r2SCAN+rVV10 gives YC3N5 [P1] a ΔE_f of -0.5 eV/atom.

PBEsol gives Li3Co4Ni3Ga8 [Cmmm] a ΔE_f of -0.3 eV/atom.